DFT results

Q: What does r²SCAN+rVV10 give for Mg2ZnBeTe4 (space group No. 31)?
A: The ρ is 4.51 g cm⁻³, the formation energy with respect to competing phases is 35 meV per atom and the cohesive energy is 3.12 eV atom⁻¹.

Q: What does r²SCAN+rVV10 give for Ta2NbO4(PO4)2F (space group No. 14)?
A: The ρ is 4.70 g cm⁻³, the formation energy with respect to competing phases is 30 meV per atom and the cohesive energy is 6.51 eV atom⁻¹.

Task: estimate the r2SCAN meta-GGA result for Ag3PbZn2O6 (space group C2/m).
Answer: ρ 7.75 g cm⁻³, formation energy with respect to competing phases 35 meV per atom, cohesive energy 3.43 eV atom⁻¹ and electronic density of states at the Fermi level N(E_F) 0.50 per eV per atom

Q: What does r²SCAN+U+rVV10 give for GeWO5 (space group No. 85)?
A: The ρ is 6.72 g cm⁻³ and the formation energy with respect to competing phases is 55 meV per atom.

Task: estimate the r²SCAN+rVV10 result for Sb7Te (space group R-3m).
Answer: ρ 6.27 g cm⁻³, formation energy with respect to competing phases 101 meV per atom, cohesive energy 2.68 eV atom⁻¹ and electronic density of states at the Fermi level N(E_F) 0.17 per eV per atom

Q: What does r2SCAN meta-GGA give for Cu3AsSeS3 (space group Cm)?
A: The ρ is 4.84 g cm⁻³, the formation energy with respect to competing phases is 33 meV per atom and the cohesive energy is 3.50 eV atom⁻¹.

Task: estimate the r²SCAN+rVV10 result for ZrSeS (space group F-43m).
Answer: ρ 4.52 g cm⁻³, formation energy with respect to competing phases 14 meV per atom and cohesive energy 5.59 eV atom⁻¹

Q: What does r²SCAN+rVV10 give for CaPdAs (space group No. 62)?
A: The ρ is 6.31 g cm⁻³, the formation energy with respect to competing phases is -25 meV per atom, the cohesive energy is 4.29 eV atom⁻¹ and the electronic density of states at the Fermi level N(E_F) is 0.46 per eV per atom.

Q: What does r2SCAN meta-GGA give for Cu2NiGe (space group No. 164)?
A: The ρ is 9.01 g cm⁻³, the formation energy with respect to competing phases is 88 meV per atom, the cohesive energy is 4.12 eV atom⁻¹ and the electronic density of states at the Fermi level N(E_F) is 0.44 per eV per atom.

Q: What does r²SCAN+U give for Rh2Th2O7 (space group Fd-3m)?
A: The ρ is 9.09 g cm⁻³ and the formation energy with respect to competing phases is 175 meV per atom.

Task: estimate the r²SCAN+rVV10 result for potassium trifluorostannate(II) (KSnF3) (space group No. 19).
Answer: ρ 3.88 g cm⁻³, formation energy with respect to competing phases 45 meV per atom and cohesive energy 4.11 eV atom⁻¹

Q: What does r2SCAN meta-GGA give for CsPb26Se26F (space group No. 225)?
A: The ρ is 7.90 g cm⁻³, the formation energy with respect to competing phases is 22 meV per atom and the cohesive energy is 3.34 eV atom⁻¹.

Task: estimate the r2SCAN meta-GGA result for Ba8Ru7O24 (space group P3m1).
Answer: ρ 6.83 g cm⁻³, formation energy with respect to competing phases 2 meV per atom and cohesive energy 5.36 eV atom⁻¹

Task: estimate the DFT (PBEsol) result for MgHfPd (space group No. 129).
Answer: ρ 9.45 g cm⁻³, formation energy with respect to competing phases -14 meV per atom and electronic density of states at the Fermi level N(E_F) 0.50 per eV per atom

Task: estimate the r²SCAN+rVV10 result for NaPb5ScO12 (space group P21/m).
Answer: ρ 7.84 g cm⁻³, formation energy with respect to competing phases 76 meV per atom and cohesive energy 4.31 eV atom⁻¹

Q: What does r²SCAN+rVV10 give for Li6TlLa3Te8 (space group No. 164)?
A: The ρ is 5.07 g cm⁻³, the formation energy with respect to competing phases is 67 meV per atom and the cohesive energy is 3.82 eV atom⁻¹.